When AlH(CH3)_ads → Al(CH3)_ads + H_ads on aluminum-terminated Al3Ta(110) is calculated with r2SCAN+rVV10//rev-vdW-DF2 (remark: the same calculation in rev-vdW-DF2 missed its lab check; the top lies below the separated reactants or products), the intrinsic activation energy of the surface step, from the adsorbed reactant is 0.45 eV.
When the reaction O-H* + AlMe2(OiPr) → O-AlMe(OiPr)* + CH4 (AlMe2(OiPr) = isopropoxodimethylaluminium) at a full inhibitor layer of acetylacetone (enol) (bound by Hacac + OH* → C5H7O2* + H2O; 3.6 per nm²), less one molecule per cell, on amorphous Al2O3 with 7.2 OH per nm² (1.11 nm² cell, gas at 10 Pa) is calculated with transition-state theory on HSE06-D3(BJ)//r2SCAN+rVV10 (remark: not checked against measurements; one patch of a glass that a learned potential made; the slab has a lower form; with estimated vibrations), the lg(r_net / s⁻¹) per site, competing pathways excluded, T = 150 °C is 0.2, the lg(r_net / s⁻¹) per site, competing pathways excluded, T = 250 °C is -0.3 and the lg(r_net / s⁻¹) per site, competing pathways excluded, T = 350 °C is -0.7.
When an O atom (bonded to 3 In and 1 Ga; 3.82 Å from the defect) at interstitial H (charge +1; as a hydroxyl; nearest metals In at 2.6 Å, Ga at 2.8 Å, In at 2.8 Å, Ga at 3.0 Å and Ga at 3.0 Å) in amorphous indium-gallium oxide (1:1 In:Ga) is calculated with LAK on r2SCAN geometries (remark: such values missed their lab check; a learned potential made the glass; the sign means little, as η is near 1), the ¹⁷O quadrupolar coupling constant C_Q is -2.25 MHz.
When CCCCC* dissociation into CCCC* and C* on the Al/Ir-terminated IrAl(110) surface is calculated with RPBE//rev-vdW-DF2 (remark: not checked against measurements), the reaction energy with each species adsorbed separately is 0.66 eV.
We ran r2SCAN+rVV10 on tetragonal (P42/nmc) HfO2 with La on 6.25% of the cation sites and compensating vacancies on 1.56% of the O sites (clamped to the polar phase's (111) plane at +2% biaxial strain, in its own lowest orientation, one quasi-random Hf30La2O63 cell) (remark: the tetragonal cell is distorted, and is tetragonal only on average) and found that its effective coordination of La atoms is 7.6, its mean interatomic distance from La to its bonded neighbors is 2.444 angstrom, its effective coordination of Hf atoms is 6.5, its mean interatomic distance from Hf to its bonded neighbors is 2.132 angstrom, its effective coordination of O atoms is 3.3 and its mean interatomic distance from O to its bonded neighbors is 2.143 angstrom.
We ran r2SCAN+rVV10 on GaN (wurtzite), Sr content 8.33% and Zr content 8.33% of cation sites (stress-free, one quasi-random Ga40Sr4Zr4N48 cell) and found that its effective coordination of N atoms is 3.7 and its mean interatomic distance from N to its bonded neighbors is 1.970 angstrom.
When AlCp adsorbed on Al-terminated θ-CuAl2(001) is calculated with rev-vdW-DF2, the ΔE_ZPE,ads is 0.03 eV, the q_ads (Bader) is 0.01 e, the work function change upon adsorption at one adsorbate per 1.46 nm² is -0.34 eV and the highest unscaled harmonic adsorbate frequency ω_max is 3154 1/cm.
When the NH3-aided breaking of the Si-F bond of Si(OH)3-F by H2O under aqueous conditions (3 further explicit waters, etchant at 1 mol/L, associative path) is calculated with LC-ωPBE-D3(BJ)/SMD//B3LYP-D4 (remark: this method missed its lab check), the relative Gibbs energy of the post-reaction complex (25 °C, separated reactants as zero) is -4.3 kJ/mol.
When the aqueous conversion of [Sc(C2H6O7P2)(H2O)5]⁺ (capped trigonal prismatic, singlet, ligand bound by 2 phosphoryl O, protonated at alcohol O and phosphoryl O ×2) to [Sc(C2H6O7P2)(H2O)6]⁺ (square antiprismatic, singlet, ligand bound by 2 phosphoryl O, protonated at alcohol O and phosphoryl O ×2) (balanced by liquid water; ligand, in any protonation state: 1-hydroxyethane-1,1-diphosphonate) is calculated with ωB97M-V/SMD//B3LYP-D4 with no outer waters (remark: not checked against measurements), the ΔG° at 25 °C is 5.0 kJ/mol.
When gaseous InHCl⁻ (singlet, anion of: chlorohydridoindium) is calculated with ωB97X-D3(BJ), the d(In–H) is 1.882 angstrom, the d(In–Cl) is 2.567 angstrom and the Cl–In–H angle is 94 degrees.
We ran DFT (PBEsol) on hydrogen interstitial in an platinum(111)/amorphous ZrO2/platinum(111) stack (2.2 Å from the electrode's outer plane at interface 1, 9.9×10¹³ per cm²) (remark: one site in one model; includes a wider rearrangement of the stack; its own relaxation would lower it; not checked against measurements) and found that its formation energy at the metal gate Fermi level, chemical potential from H2 molecules is -0.67 eV.
When an O atom (bonded to 2 Ga and 1 Zn; 3.45 Å from the defect) at an O vacancy holding two H (charge +2; as one H on metal and a hydroxyl; the missing O was bonded to 1 Ga and 2 Zn; nearest metals Ga at 1.8 Å, Zn at 2.5 Å, Zn at 2.8 Å, In at 3.1 Å and Ga at 3.7 Å) in amorphous InGaZnO4 of low density (4.75 g/cm³) is calculated with HSE06 on r2SCAN geometries (remark: such values missed their lab check; a learned potential made the glass), the ¹⁷O quadrupolar coupling constant C_Q is 5.34 MHz.
We ran DFT (PBEsol) on Ti at the fcc Cu Σ13(510)[001] STGB (substituting for Cu, 1.02 solute atoms per nm²) (remark: the functionals differ on the solute's moment) and found that its magnetic moment of the Ti impurity is 0.00 μB.
When interstitial B at the (110) twin boundary in MnP-type NiSi (1.47 solute atoms per nm²) is calculated with LAK + Landauer transport (remark: the same calculation in r2SCAN missed its lab check on pure metals' clean boundaries; may not be converged), the RA_doped − RA_clean is 0.050 fΩ m², the area-specific resistance is 1.24 fΩ m², the mean reflection coefficient for electrons is 42.6 % and the Landauer conductance per unit cross-sectional area is 0.3441 ×10¹⁵ S/m².
We ran optB88-vdW//rev-vdW-DF2 on the reaction CCHCHCHCHC* → CHCHCHC* + CHC* on Ru/Si-terminated CsCl-type RuSi(110) (remark: not checked against measurements) and found that its reaction energy with each species adsorbed separately is 0.87 eV.
When Zn on Cu's site in Cu2O in Pn-3m (charge +1, atom: Cu with 2 O at 1.83 Å, 2.9 Å from the defect) is calculated with r2SCAN ΔSCF (remark: such values missed their lab check, which had only other elements), the Cu 2p BE shift vs. pristine crystal is 0.74 eV, the Cu 2p BE shift due to initial-state effects, relative to the perfect lattice is 0.86 eV and the final-state contribution to the Cu 2p core-level shift relative to the perfect crystal is -0.12 eV.